Simulation summary

SrPb$_{2}$Te$_{2}$Se [Immm] by DFT (PBEsol) (remark: doubtful) → total (electronic + ionic) dielectric constant 54.5
Li$_{4}$Mg$_{4}$BiAs$_{3}$ [P$\bar{4}$3m] by DFT (PBEsol) (remark: doubtful) → total (electronic + ionic) dielectric constant 13.9
MgZn$_{3}$Se$_{2}$Te$_{2}$ [Cm] by r2SCAN+D3(BJ)-ATM (remark: doubtful) → total (electronic + ionic) dielectric constant 9.6
Sc$_{4}$Sb$_{3}$AsO$_{12}$ [R3m] by DFT (PBEsol) → total (electronic + ionic) dielectric constant 12.4
BeZnS2 [Cm] by DFT (PBEsol) → total (electronic + ionic) dielectric constant 8.3
In$_{2}$GaAlO$_{6}$ [R$\bar{3}$] by DFT (PBEsol) → total (electronic + ionic) dielectric constant 23.2
BaSr$_{2}$Mg$_{3}$O$_{6}$ [C2] by DFT (PBEsol) → total (electronic + ionic) dielectric constant 11.9
Sc$_{2}$AsPO$_{6}$ [R3m] by SOGGA11 → total (electronic + ionic) dielectric constant 15.2
Sr$_{4}$MgZnSb$_{4}$ [Cm] by DFT (PBEsol) (remark: doubtful) → total (electronic + ionic) dielectric constant 18.1
Ti$_{4}$CoIr$_{3}$As$_{4}$ [P$\bar{4}$3m] by DFT (PBEsol) (remark: doubtful) → total (electronic + ionic) dielectric constant 27.0
Fr2Se [Fm-3m] by GAM (remark: doubtful) → total (electronic + ionic) dielectric constant 7.6
NaLiScSbS4 [P2/m] by DFT (PBEsol) → total (electronic + ionic) dielectric constant 45.0
V2Co2SiGe [P-4m2] by DFT (PBEsol) (remark: doubtful) → total (electronic + ionic) dielectric constant 43.0
chalcopyrite ZnGeN$_{2}$ by DFT (PBEsol) → total (electronic + ionic) dielectric constant 10.6
Zn$_{2}$SiO$_{4}$ [I$\bar{4}$2m] by DFT (PBEsol) → total (electronic + ionic) dielectric constant 6.8 [observed: Zn2SiO4 (willemite, R-3): static permittivity = 6.6 (ceramic, at microwave frequency)]
Sr2InGa3O8 [R-3m] by DFT (PBEsol) → total (electronic + ionic) dielectric constant 12.5
Sc$_{3}$In$_{2}$Al$_{3}$N$_{8}$ [P3m1] by DFT (PBEsol) → total (electronic + ionic) dielectric constant 11.8
Zn$_{2}$HfGeO$_{6}$ [R3] by DFT (PBEsol) → total (electronic + ionic) dielectric constant 17.9
BaSrAgSbO6 [I-4, #82] by DFT (PBEsol) (remark: doubtful) → total (electronic + ionic) dielectric constant 22.9
YNbO$_{4}$ [P2/c] by DFT (PBEsol) → total (electronic + ionic) dielectric constant 17.1
K$_{2}$NaGaH$_{6}$ [Fm$\bar{3}$m] by SG4 → total (electronic + ionic) dielectric constant 9.7
AgSnCl$_{3}$ [R$\bar{3}$] by DFT (PBEsol) (remark: doubtful) → total (electronic + ionic) dielectric constant 17.2
Sr4Zn2N2AsP [Pm] by DFT (PBEsol) (remark: doubtful) → total (electronic + ionic) dielectric constant 19.1
KAg$_{3}$ZrSeS$_{3}$ [R3m] by DFT (PBEsol) → total (electronic + ionic) dielectric constant 7.1
YSiGeTaO8 [I-4m2] by DFT (PBEsol) → total (electronic + ionic) dielectric constant 13.7
ZnIn$_{2}$S$_{4}$ [P$\bar{4}$2m] by DFT (PBEsol) → total (electronic + ionic) dielectric constant 10.2
SrCaO$_{2}$ [I4$_{1}$/amd] by DFT (PBEsol) → total (electronic + ionic) dielectric constant 23.2
Ba2ZrTiO6 [Fm-3m] by DFT (PBEsol) → total (electronic + ionic) dielectric constant 101.2
CaMgW2O8 [I-4] by DFT (PBEsol) → total (electronic + ionic) dielectric constant 18.8
KTlCu$_{2}$Cl$_{4}$ [I222] by DFT (PBEsol) → total (electronic + ionic) dielectric constant 10.1
PbBiAsO$_{5}$ [P$\bar{1}$] by DFT (PBEsol) → total (electronic + ionic) dielectric constant 22.1
pyrite-type ZnSe$_{2}$ by DFT (PBEsol) (remark: doubtful) → total (electronic + ionic) dielectric constant 24.2